Within PBEsol, silicon(IV) oxide in P3121 (α-quartz type, relaxed shear deformation along [-12-1-3] on (01-11)) (remark: the indices depend on the axes' setting, which may be turned 180° about c from the usual one) is found to have a Cauchy shear stress at 21% shear strain of 6.35 GPa, a Cauchy shear stress at 24.5% shear strain of 7.76 GPa, a Cauchy shear stress at 28% shear strain of 9.22 GPa, a Cauchy shear stress at 31.5% shear strain of 10.6 GPa, a Cauchy shear stress at 35% shear strain of 12.0 GPa and a Cauchy shear stress at 38.5% shear strain of 13.2 GPa. An S atom (in SH; bonded to H, and to 2 Zn of the surface) of reacted H2S (split into SH (on Zn) and H (on O)) on clean amorphous InGaZnO4 (areal coverage of 0.86 per square nanometer) was studied in r²SCAN ΔSCF on r²SCAN+rVV10 geometries (remark: its lab check passed, but had no case like this; one small patch, and a learned potential made the glass; other products may be lower), where its BE(S 2p3/2) relative to E_vac of the surface prior to adsorption (single-line experimental calibration) equals 168.63 eV. Within r²SCAN+rVV10//rev-vdW-DF2, the surface reaction CH2* + O* ⟶ CH* + OH* on the Ru(10-11) slab (remark: not checked against measurements) is found to have a surface reaction energy ΔE, each adsorbate in its own cell of -0.41 eV. InCl3 adsorbed on bare Si(100), with buckled dimers (p(2×2)) (coverage 0.85 per nm², intact) was studied in r²SCAN+rVV10 (remark: partly dissociated, with a bond stretched by over 18%; at best metastable, as a reacted form is lower in r2SCAN+rVV10; some Bader basins are ill defined), where its net Bader charge of the adsorbate equals -1.06 e.